DFT results

NaAgHg2F6 (R3, #146) | DFT-HSE06 | theoretical direct band gap 2.22 eV
Cs2ZnCl2F2 (Pnma, #62) | r2SCAN+rVV10 | density 4.07 g/cm³ | signed distance to the hull of all other phases (positive above) 45 meV/atom | cohesive energy E_c 3.53 eV atom⁻¹
TlInCl2 (P21/m, #11) | r2SCAN+rVV10 | heat of formation -1.10 eV atom⁻¹
Bi2SnO2F4 (Cmcm, #63) | DFT-PBE | density 7.02 g/cm³ | cohesive energy E_c 4.06 eV atom⁻¹
EuPt2Al2 (P4/nmm, #129) | DFT-r2SCAN | density 10.34 g/cm³ | signed distance to the hull of all other phases (positive above) 19 meV/atom | cohesive energy E_c 5.26 eV atom⁻¹ | density of states at the Fermi energy 0.66 per eV per atom
CsNiO (Cmcm, #63) | DFT-r2SCAN | net magnetization 0.00 μB/atom
BaRh6Bi4 (P-6m2, #187) | DFT-r2SCAN | density 11.78 g/cm³ | signed distance to the hull of all other phases (positive above) 92 meV/atom | cohesive energy E_c 4.19 eV atom⁻¹ | density of states at the Fermi energy 0.51 per eV per atom
aluminum oxide hydroxide (AlO(OH)) (I212121, #24) | DFT-PBE | density 1.78 g/cm³ | signed distance to the hull of all other phases (positive above) 138 meV/atom | cohesive energy E_c 5.13 eV atom⁻¹ [experiment: AlO(OH) (diaspore, α, Pnma): density = 3400 kg/m³, or 3.4 g/cm³ (298 K)]
rhombohedral cobalt zirconium hexafluoride | DFT-r2SCAN | net magnetization 0.38 μB/atom
CsFe4Sb12 (Im-3, #204), double counting: fixed, kelvin: 600 | PBEsol+DMFT at 600 K with a fixed double counting | magnetic-ion character at the poorer band edge in DMFT, set to 0 if gapless or if a wide band determines the gap 0.0 %
Cs2Co2O5 (R-3m) | r2SCAN+U | density 3.64 g/cm³
potassium chromium disulfide (KCrS2) (R-3m, #166), double counting: following, kelvin: 600 | PBEsol+DMFT at 600 K, paramagnetic | PM-phase electronic gap within DMFT 1.6 eV | largest long-lived local moment along one axis in paramagnetic DMFT 3.1 Bohr magnetons | largest equal-time local moment along one axis in DMFT 3.34 Bohr magnetons
BaAs (Pnma, #62) | DFT-PBE | theoretical direct band gap 0.58 eV
Sc2O2(SO4) (C2/c, #15) | r2SCAN+rVV10 | heat of formation -2.83 eV atom⁻¹
Na5Ni3F18 (C2, #5) | r2SCAN+U | heat of formation -2.12 eV atom⁻¹
Mg2FeCo3 (P63/mmc, #194) | DFT-PBE | heat of formation -0.02 eV atom⁻¹
KCuZrS3 (Cmcm, #63) | DFT-r2SCAN | cell volume per atom 21.6 Å³/atom
ThNi2Al3 (P6/mmm, #191) | DFT-r2SCAN | heat of formation -0.67 eV atom⁻¹
Na4Be2B2O7 (C2, #5) | a learned potential, which relaxed it where DFT didn't | volume V from ML-potential-only geometry optimization 9.85 Å³/atom | formation energy (MLIP relaxation, no DFT) -2.530 eV atom⁻¹ | energy above hull after MLIP-only relaxation 39 meV/atom
dicobalt nitride (Co2N) (Pnnm, #58) | r2SCAN+rVV10 | heat of formation 0.15 eV atom⁻¹
NOCl2 (P21, #4) | r2SCAN+D3 | density 1.91 g/cm³
Ti2Ni2In (P4/mbm, #127) | DFT-r2SCAN | density 7.39 g/cm³ | cohesive energy E_c 4.65 eV atom⁻¹ | density of states at the Fermi energy 0.53 per eV per atom
KTaSiS5 (P-1) | DFT-HSE06 | theoretical direct band gap 1.64 eV
Y2Fe3Ir (R-3m, #166) | DFT-r2SCAN | cell volume per atom 17.1 Å³/atom